DFT results

Crystal; Symmetry; System; Method; Remark; Result
InGa3As2Sb2; Amm2; at 8 GPa; r2SCAN+D4; -; average volume per atom 24.2 Å³/atom
chromium silicide Cr3Si; Pm-3n; (111) in-plane biaxial strain of -3%, no out-of-plane cell relaxation; GGA-PBEsol; without LO-TO splitting; maximum zone-center phonon frequency (no LO-TO splitting) 476 cm⁻¹